DFT results

| Crystal | Symmetry | Method | Average volume per atom [A^3/atom] |
|---|---|---|---|
| tetragonal Ca2IrGaN | P4/mmm, tetragonal | HSE06 | 19 |
| rhombohedral CdInBiTe | R3m, rhombohedral | PET-OMAD-S (machine-learned potential) | 36 |